Formula; Symmetry; System; Method; Remark; Surface energy [J/m²]
PtAu3; P-6m2; (11-20) surface, 7.0 Å film; HSE06; doubtful: it includes the strain energy of another functional's geometry; 1.21
Zn₃SSeTe(100) surface; Imm2; 6.1 Å thin film; PBEsol; -; 0.42
Al₄Y₅La(110) surface; P4/mmm; 10.0 Å thin film; r²SCAN+rVV10; -; 1.20
Pd4Au3; Immm; (001) surface, 9.9 Å film; BEEF-vdW; doubtful: it includes the strain energy of another functional's geometry; 1.41
ordered PbS₀.₂₅Se₀.₅Te₀.₂₅(112̄0) surface; R3m; 10.8 Å thin film; revTPSS; doubtful: it includes the strain energy of another functional's geometry; 0.42
Ag3Cu; R-3m; (11-20) surface, 7.0 Å film; PBEsol; -; 1.21
LaAu4; I4/mmm; (001) surface, 7.2 Å film; TM; doubtful: it includes the strain energy of another functional's geometry; 1.05
TaTiMg(110) surface; P4/nmm; 9.2 Å thin film; PET-MAD-S 1.6 (machine-learned potential); -; 1.73
SrSbO₂Cl(010) surface; P2₁/m; 6.2 Å thin film; HSE06; -; 0.41
Ga₃Pd₂Y₃Ge(101̄0) surface; P6̄2m; 19.1 Å thin film; LDA; doubtful: it includes the strain energy of another functional's geometry; 1.65
CuPdZrMg(110) surface; F4̄3m; 13.6 Å thin film; HSE06; doubtful: it includes the strain energy of another functional's geometry; 1.43
Ni₃Te₂Se₄(010) surface; C2/m; 3.7 Å thin film; r²SCAN; -; 0.47